Simulation summary

r²SCAN gives NiPt [Pmc2$_1$, orthorhombic] a mean Bader charge (Ni) of 0.37 e and a mean Bader charge (Pt) of -0.37 e. r²SCAN predicts that Li$_3$WRh$_4$ [I4/mmm, tetragonal] has an absorption of a small sphere in water (400 to 700 nm) of 11 μm²/μm³ and an absorption of a small sphere in water (700 to 1350 nm) of 3.7 μm²/μm³. r²SCAN gives Ti$_6$C$_4$Bi [Cmcm, orthorhombic] a formation energy of -0.78 eV per atom. r²SCAN+rVV10 gives Sm$_2$TmIn$_3$Se$_6$ [C2/m, monoclinic] an electron mass (along a) of 0.47 m_e, an electron mass (along b) of 0.54 m_e and an electron mass (normal to the ab plane) of 5.2 m_e.